With ωB97X-D3(BJ), we obtain for the reactant-side complex (gas-phase ligand exchange, SnCl2 + SiH2I2 → SnClI + SiH2ClI) (S = 0) an entropy relative to the separated reactants at 298 K and 1 bar of -157.9 J/(mol K) and a sum of Hirshfeld charges on the atoms of the first reactant of -0.17 e.
Calculations on the reactant complex of the gas-phase protolysis TaBr5 + CH3SH → Ta(CH3S)Br4 + HBr (singlet) with ωB97X-D3(BJ) yield an entropy relative to the separated reactants at 298 K and 1 bar of -158.8 J/(mol K) and a sum of Hirshfeld charges on the atoms of the first reactant of -0.24 e.
With ωB97X-D3(BJ), we obtain for the pre-reaction complex of the gas-phase oxidative addition Mo(C6H6)(CO)2 + HCl → MoH(C6H6)Cl(CO)2 (S = 0) an entropy relative to the separated reactants at 298 K and 1 bar of -129.0 J/(mol K) and a sum of Hirshfeld charges on the atoms of the first reactant of -0.18 e.
With ωB97X-D3(BJ), we obtain for the reactant complex (RC) of the protolysis Rh(CH2CHCH2)(CO)2(g) + PH3(g) → Rh(PH2)(CO)2(g) + CH3CHCH2(g) (S = 0) an entropy relative to the separated reactants at 298 K and 1 bar of -150.3 J/(mol K) and a sum of Hirshfeld charges on the atoms of the first reactant of -0.09 e.
With ωB97X-D3(BJ), we obtain for the reactant-side complex (gas-phase ligand exchange, HfF4 + In(CH3)3 → Hf(CH3)F3 + In(CH3)2F) (S = 0) an entropy relative to the separated reactants at 298 K and 1 bar of -177.6 J/(mol K), a Hf–C bond length (additional bond between the reactants) of 2.76 Å, a Hf-C Mayer bond order (extra bond between the reactants) of 0.24 and a sum of Hirshfeld charges on the atoms of the first reactant of -0.28 e.
With ωB97X-D3(BJ), we obtain for the reactant complex of the gas-phase ligand exchange Ni(EtCp)2 + AlCl3 → Ni(EtCp)Cl + Al(EtCp)Cl2 (triplet) an entropy relative to the separated reactants at 298 K and 1 bar of -178.6 J/(mol K), a sum of Hirshfeld charges on the atoms of the first reactant of 0.37 e and an α minus β electron population on the first reactant's atoms of 1.96.
Calculations on the post-reaction complex of the ligand exchange TaBr5 + GeH4 → TaHBr4 + GeH3Br in the gas phase (S = 0) with ωB97X-D3(BJ) yield an entropy relative to the separated reactants at 298 K and 1 bar of -132.9 J/(mol K) and a sum of Hirshfeld charges on the atoms of the first reactant of -0.11 e.